With TASK on r2SCAN geometries, we obtain for carbon-doped c-BN (F-43m) (C on 1.56% of N sites, 1.3×10²¹ C atoms per cm³) (neutral dopants in a periodic supercell, lattice constants fixed at the undoped r2SCAN values, 3m site symmetry, without SOC) (remark: not checked against measurements; another form is close in energy, and other methods may prefer it) an energy shift on doping of the lowest component of the split valence band maximum in the minority-spin channel of -0.599 eV, a minority-spin spectral weight of the lowest VBM sublevel of 10 %, a doping-induced valence-band-edge shift ΔE_v for the second-lowest split component (minority spin) of -0.265 eV, a minority-spin spectral weight of the second-lowest level of the split valence band edge of 21 %, a change in energy on doping of the third-lowest level of the split valence band edge, minority spin of 0.187 eV and a minority-spin VB-edge spectral weight in the third-lowest split level of 56 %.
With CCSD(T)//ωB97X-D3(BJ), we obtain for the gas-phase dissociation SiF(OMe)3 → Si(OMe)3 + F (remark: not checked against measurements) a BDE at 0 K of 7.12 eV.
Calculations on the reaction Ir(MeCp)(chd)* → Ir(chd)* + (MeCp)* on Ir(111) precovered with 5.6 CO per nm² (1.61 nm² cell, chd: 1,3-cyclohexadiene) with harmonic transition-state theory on r2SCAN+rVV10//rev-vdW-DF2 (remark: the same calculation in rev-vdW-DF2 missed its lab check on clean surfaces' barriers; includes a transfer of charge that depends on the cell, and is probably overstated; DFT didn't follow the whole path) yield a log₁₀ of the forward rate constant k_f (s⁻¹) at 200 °C of 4.5, a log₁₀ of the forward rate constant k_f (s⁻¹) at 300 °C of 5.8 and a log₁₀ of the forward rate constant k_f (s⁻¹) at 400 °C of 6.8.
With RPBE on rescaled r2SCAN geometries, we obtain for a free-standing (110) nanofilm (thickness 0.62 nm) of CoSi [P2₁3] (12 atomic layers, Si-terminated on both faces and cut 0.58 Å above the next Co/Si layer, ordered N adlayer of 3.7 atoms/nm² on the top face, 300 K, current along [001]) (remark: not checked against measurements; functionals differ widely on its moments) a ballistic Landauer conductance per unit width at μ − E_F = -0.2 eV of 2.19 G₀/nm, a ballistic Landauer conductance per unit width at μ − E_F = -0.1 eV of 1.97 G₀/nm, a ballistic Landauer conductance per unit width at μ − E_F = +0.1 eV of 2.36 G₀/nm and a ballistic Landauer conductance per unit width at μ − E_F = +0.2 eV of 2.50 G₀/nm.
Calculations on substitutional Cl on the O site in amorphous In-Ga-O (In:Ga = 1:1) with HSE (remark: a learned potential made the glass; not checked against measurements; the sites that gave a value needn't be typical) yield a standard deviation over sites of the Fermi level, counted upwards from the conduction band minimum, at which the ion takes two electrons and parts into a neutral O vacancy and a distant ion (charge +1) of 0.38 eV.
Calculations on the reaction N-H* + ZnEt2 → N-ZnEt* + C2H6 (first ligand exchange) on aminated monoclinic HfO2(001), with 3.8 bridging NH2 and 3.8 bridging OH per nm² (cell area 1.06 nm²) with r2SCAN+rVV10 yield a length of the newly formed Zn–N bond in the product of 1.88 Å.
Calculations on an ordered monolayer of the amine C18H39N (R-NH2 → RNH2*, R = octadecyl) on bare monoclinic ZrO2(001) (3.73 molecules per nm², 1 per cell) with rev-vdW-DF2 (remark: this kind of calculation missed its lab check) yield a height of the monolayer's topmost atom above that of the uncoated surface, excluding hydrogen atoms of 16.2 Å.
Calculations on rocksalt SrO with 4 Sr replaced by Ba in a supercell of 16 formula units (single quasirandom supercell, lattice fixed at its zero-stress parameters, P1 symmetry, a ≤ b ≤ c in pseudocubic notation, single-domain state at 0 K) with LDA (remark: the same calculation in r2SCAN+rVV10 missed its lab check) yield a smallest principal component of the static permittivity tensor of 27.5, an intermediate principal value of the static permittivity tensor of 28.2 and a highest principal value of the static permittivity tensor of 33.5.
With HISS, we obtain for a-Ga-Zn-O (Ga:Zn = 1:2) containing an Cl_i defect (E_F at the CBM, referenced to ½Cl₂) (remark: a learned potential made the glass; not checked against measurements) a formation energy standard deviation among defect sites, charge -1 of 0.34 eV.
Calculations on a fluorine dopant on an oxygen site paired with a tin dopant on a silicon site in α-quartz SiO₂ (total magnetic moment 0 μB for q = +1 and 1 μB for q = 0, metastable configuration at q = +1) with HSE (remark: it has rearranged away from the named sites) yield a ΔQ (+1/0) of 7.82 amu^½ Å and a maximum atomic displacement between charge states +1 and 0 of 0.58 Å.
With PBEsol on rescaled r2SCAN geometries, we obtain for the substitutional-interstitial Cu-O pair (Cu on the Rh site) in Rh [Fm3̄m] (108-site cell, 1.84 Å separation, no common host neighbours, O with 3 Rh neighbours) (remark: not checked against measurements) an E_bind (> 0 attractive, < 0 repulsive) of 0.374 eV.
With r2SCAN with semicore states, we obtain for an O atom (bonded to 3 Ga at 1.82 to 1.93 Å) (the higher in coupling of 2 such) in glassy Ga₂O₃ (sample 7, generated by quenching, no defect introduced) (remark: such values missed their lab check; a learned potential made the glass) a ¹⁷O quadrupole coupling constant (C_Q) of 6.18 MHz.
With HSE, we obtain for a silicon dopant on a magnesium site in Mg₃CdTe₄ [P4̄3m] (ordered alloy) (remark: a charge may not be stable) an E_ZPL (electron capture, initial charge +2) of 1.46 eV, a Franck-Condon shift d_FC for capture of an electron by a center of charge +2 of 0.46 eV, an average phonon energy for electron capture in charge state +2 of 20 meV, a lower bound on the HR factor for electron capture at charge +2 of 23.1, a classical energy barrier to non-radiative electron capture by the defect in charge state +2 of 0.54 eV and a photoluminescence peak energy for radiative recombination of a conduction-band electron with the defect in charge state +2 of 1.00 eV.
Calculations on the reaction Mo(C6H6)2(g) + NH3(g) → MoN(s) + 6 C2H2(g) + 3/2 H2(g) with optB88-vdW//rev-vdW-DF2 (remark: this method missed its lab check, putting depositions too far uphill) yield an electronic energy of reaction of 12.07 eV, a ΔG at 200 °C with each gas at 1 bar of 6.85 eV, a ΔG at 300 °C with each gas at 1 bar of 5.93 eV and a ΔG at 400 °C with each gas at 1 bar of 5.00 eV.
With r2SCAN+rVV10, we obtain for the reaction Si-O + CH3OH → Si-OCH3 + H-O of one molecule with one Si-O bond in La₂Si₂O₇ with an amorphous structure (one site chosen for a low-lying TS, bond length 1.62 Å, attacked Si neighbors: 4 O, leaving O neighbors: 1 Si + 2 La, angles to the bond: 85°, 125°) (remark: this method missed its lab check on reaction energies; a learned potential made the glass; other bonds change too; the search is unsure in glasses with a metal) an energy change on reaction, starting from the free gas and the gas-free glass (negative when favoured) of -0.68 eV.
With harmonic transition-state theory on optB88-vdW//rev-vdW-DF2, we obtain for F atom transfer from adsorbed AlHF to the Al-terminated Ni₂Al₃(101̄1) surface, leaving AlH* (remark: the same calculation in rev-vdW-DF2 missed its lab check on barriers) a log₁₀ of the forward rate constant k_f (s⁻¹) at 200 °C of 9.8, a log₁₀ of the forward rate constant k_f (s⁻¹) at 300 °C of 10.3, a log₁₀ of the forward rate constant k_f (s⁻¹) at 400 °C of 10.6 and a base-10 logarithm of the per-site reverse rate constant in s⁻¹ at 300 °C and unit coverages of 8.5.
Calculations on Cu_i near the a-HfO₂/a-InGaZn₄O₇ interface (a-InGaZn₄O₇, 1.7 Å from interface 2, bonding 4 O (charge +3) / 3 O + 2 Zn (charge +1)) with HSE (remark: one site in one model; the defect moves or rebonds away from this site; its depth differs with its charge) yield a net spin magnetic moment in charge state +2 of 1 μB, a shortest bond distance from the Cu atom, to a neighbouring O, charge state +2 of 1.890 Å, a net atomic charge on the Cu atom from IAO population analysis, charge state +2 of 1.26 e and a peak single-atom spin from Hirshfeld population analysis, on Cu, in the +2 charge state of 0.72 μB.
With r²SCAN, we obtain for a Zn atom (with a share of the trapped electrons; neighbours O at 1.98, 2.00 and 2.00 Å; nearest metal Zn at 2.58 Å; 1.64 Å from the defect) at an O vacancy (charge 0; the missing O was bonded to 4 Zn; nearest metals Zn at 1.6 Å, Zn at 1.6 Å, Zn at 1.7 Å, Zn at 2.1 Å and Ga at 3.5 Å) in amorphous InGaZnO_x (In/Ga/Zn molar ratio 5/1/6) (remark: a learned potential made the glass) a change in atomic-sphere s occupancy Δn_s (same atom, with the defect minus without) of 0.06.
With r2SCAN-D4//ωB97X-D3(BJ), we obtain for CrO₂Cl₂ + SiH₃N(CH₃)₂ → CrO₂(N(CH₃)₂)Cl + SiH₃Cl (ligand exchange, gas phase) (remark: not checked against measurements) a heat of reaction ΔH at 298 K of -69.3 kJ mol⁻¹.
Calculations on a Zn atom (bonded to 3 O; 3.00 Å from the defect) at interstitial H (charge +1; as a hydroxyl; nearest metals Ga at 2.4 Å, Ga at 2.4 Å, Ga at 2.4 Å, Ga at 2.5 Å and Ga at 2.9 Å) in a-Ga-Zn-O (cation ratio Ga:Zn = 5:1) with LAK on r2SCAN geometries (remark: such values missed their lab check; a learned potential made the glass) yield an electric quadrupole interaction constant C_Q(⁶⁷Zn) of 45.9 MHz.
Calculations on GaN (wurtzite), Zn content 25% and Mo content 8.33% of cation sites (zero stress, single Ga₃₂Zn₁₂Mo₄N₄₈ SQS, homogeneous polarization switching via the nonpolar h-BN-like phase) with r2SCAN+rVV10 (remark: an electronic state is unsure) yield a V‡ per cation site of 22.77 Å3 and a c/a ratio at the saddle point of 1.416.
With binary-encounter-Bethe (BEB) theory on G0W0 levels//ωB97X-D3(BJ), we obtain for gaseous ZnEt2(SMe2) (name: (dimethyl sulfide)diethylzinc) (remark: not checked against measurements) an ionization rate constant K_iz for Maxwellian electrons at T_e = 2 eV of 8.8e-16 m³/s, an ionization rate constant K_iz for Maxwellian electrons at T_e = 3 eV of 6.2e-15 m³/s, an ionization rate constant K_iz for Maxwellian electrons at T_e = 5 eV of 3.7e-14 m³/s and an ionization rate constant K_iz for Maxwellian electrons at T_e = 10 eV of 1.8e-13 m³/s.
Calculations on MoSe₂ with 4 layers in the bottom-to-top sequence AbA, CaC, AcA, CbC (atomic planes listed from the bottom, A/B/C for anions and a/b/c for cations) with rev-vdW-DF2 (remark: not checked against measurements; sensitive to the choice of valence shells) yield an interlayer binding energy E_b per interface of 22.72 meV/Å².
Calculations on a surface Ga atom (bonded to H and 3 As; 0.1 Å below the adsorbate-free surface's top heavy atom) beside the adsorbed product of the step H2 → H* + H* (H2 dissociates at a bond to H) on bare GaAs(110) (coverage 0.74 per nm²) with r2SCAN on r2SCAN+rVV10 geometries (remark: the product may have lower forms) yield a Bader charge on Ga in the ground state of 0.82 e and a Bader charge on Ga in the core-hole state, including the charge of the hole of 0.82 e.